Task: estimate the r2SCAN+D4 result for Mg2Zn3S4Se [I-4m2].
Answer: low-frequency dielectric constant 7.7

Q: What does PET-OMAD-S (machine-learned potential) give for MoRu [Pmma]?
A: The incompressibility is 286 GPa.

Task: estimate the HSE06+D3 result for Li2HfCl6 [R-3] (-3% uniaxial strain along [11-20]).
Answer: mean atomic volume 22.6 Å³/atom

Task: estimate the LDA result for AlTaO4 [I41md] (remark: doubtful: it includes the strain energy of another functional's geometry).
Answer: formation energy per atom -3.32 eV/atom

Q: What does PBEsol give for Mg4HgO5 [I4/m]?
A: The direction-averaged n(0) is 2.154 and the Δn (ne − no) is 0.238.

Q: What does PBEsol give for CaAgO2 [P4/mmm]?
A: The frequency of the lowest Γ-point optical mode (negative values denote imaginary frequencies) is -63.95 1/cm.

Q: What does HSE06 give for HfIr2In [Fm-3m]?
A: The mean density of states in a window of roughly ±0.2 eV centred on EF is 0.657 states/eV per atom.

Q: What does r2SCAN give for ZrMn2B4 [Imm2]?
A: The mean atomic volume is 9.8 Å³/atom.